Task: estimate the SevenNet-0 (machine-learned potential) result for cubic La1 Zn1 in #221 (on the lattice of YZn).
Answer: longitudinal wave velocity of the polycrystalline aggregate 3.674 km/s, vt (polycrystal) 1.542 km/s and θD^el 182.7 K

Task: estimate the LDA result for rhombohedral Ag4 Ga1 La2 Pb1 in #166 (+3.6% shear strain between [1-100] and [0001]).
Answer: density of states within about 0.2 eV of the Fermi energy 0.303 states/eV per atom, E(ε) − E(0) 0.465 meV/atom and shear stress σs 0.333 GPa

Q: What does PBEsol give for rhombohedral Au1 Ga1 Se1 Te1 in #160 (+1% biaxial strain in the (0001) plane, other dimensions held)?
A: The density of states within about 0.2 eV of the Fermi energy is 0.191 states/eV per atom, the Fermi-surface average of vF is 3.827 10⁵ m/s, the E(ε) − E(0) is 2.395 meV/atom and the ⟨σ∥⟩ (tension positive) is 1.461 GPa.

Q: What does PBEsol give for InGaN2 in Pmc21?
A: The unit-cell edge length a is 3.339 Å, the unit-cell edge length b is 5.844 Å, the cell parameter along the c axis is 5.450 Å, the mass per unit volume is 6.638 g/cm^3 and the mean NN distance is 1.998 Å.

Q: What does PBEsol give for hexagonal La1 O3 Sc1 in #194 (on the lattice of YScO3)?
A: The mean NN distance is 2.063 Å and the ⟨d⟩ from the La site to its 6 NNs is 2.310 Å.

Task: estimate the HSE06@PBE result for trigonal Cd1 S2 Zn1 in #156 (P3m1 order with 50% unlike pairs).
Answer: calculated energy gap 2.44 eV

Q: What does PBEsol give for trigonal Mg1 O2 Zn1 in #156 (-0.75% biaxial strain in the (0001) plane)?
A: The static εr is 7.5.

Q: What does r2SCAN give for WZ GaAs (-0.75% uniaxial strain along [0001])?
A: The lowest ω_opt(Γ) (< 0 if imaginary) is 59.12 cm^-1.

Task: estimate the r2SCAN+D3(BJ) result for monoclinic Mo1 S2 Te2 W1 in #8 (-0.75% biaxial strain in the (100) plane).
Answer: hole effective mass mh* harmonically averaged over directions 1.534 m0, E(ε) − E(0) 1.600 meV/atom and ⟨σ∥⟩ (tension positive) -1.463 GPa

Task: estimate the PET-OMat-S (machine-learned potential) result for PbSn in Pm-3m.
Answer: relative energy vs. the F222 polymorph -8.940 meV/atom

Task: estimate the PBE0+D3(BJ)-ATM result for orthorhombic Hg1 Mg3 S1 Te3 in #25 (+1% uniaxial strain along [100], other dimensions held).
Answer: calculated lowest direct band-gap energy E_dir 2.617 eV

Task: estimate the rVV10 result for trigonal C4 Ge1 Pb5 in #156.
Answer: formation enthalpy 1.27 eV per atom